Computed values

Zr8C4N3 (C2/m) by r2SCAN → surface energy of the most stable facet and termination 1.65 J m⁻²
thiospinel magnesium thiochromite, (311) surface by the study of adsorption in HSE06 (starting from r²SCAN+rVV10's structures) → CO adsorption energy (HSE06) -0.64 eV